Computed values

Calculations on an O-vacancy–S complex near the interface of HfO2 on SiO2 on Si(001) (0.1 Å into the amorphous SiO2 from interface 1, the upper (001) face of Si against SiO2) with r2SCAN meta-GGA (remark: one site in one model; one charge is only metastable; the defect moves or rebonds away from this site; includes a wider rearrangement of the stack; the same calculation in HSE06 missed its lab check) yield a (+2/0) charge transition level above the Si VBM of -1.30 eV and a (+1/0) charge transition level above the Si VBM of -2.63 eV.
Calculations on interstitial Si near the interface of SiO2 on Si(001) (model 3) (5.4 Å into the Si from interface 1, bonded to 4 Si at charge +2, bonded to 4 Si at charge -1) with r2SCAN meta-GGA (remark: one site in one model; a metastable level in HSE06; the defect moves or rebonds away from this site; its depth differs with its charge; the same calculation in HSE06 missed its lab check) yield a (+1/0) charge transition level above the Si VBM of 0.35 eV.
With HSE06 hybrid DFT, we obtain for an O vacancy near the interface in ZrO2/SiO2/Si(001) (1.7 Å into the amorphous SiO2 from interface 3, the second interface of SiO2 with ZrO2, at a site bonded to 2 Si) (remark: one site in one model; one charge is only metastable; this method missed its lab check) a (+1/0) charge transition level above the Si VBM of -0.89 eV, an Ec − E(+1/0), Si of 2.01 eV, an Et − Ev (+1/0), a-ZrO2 of 2.41 eV, a (+1/0) charge transition level below the CBM of amorphous ZrO2 of 2.65 eV, an Et − Ev (+1/0), a-SiO2 of 2.94 eV and a (+1/0) charge transition level below the CBM of amorphous SiO2 of 4.53 eV.
With TASK, we obtain for B_Si + H near the HfO2/Si(001) interface (8.6 Å into the Si from interface 1, the upper (001) face of Si against HfO2) (remark: one site in one model; one charge is only metastable; the passivant doesn't stay bonded at the defect; the same calculation in HSE06 missed its lab check) a (-1/-2) charge transition level above the Si VBM of 1.47 eV.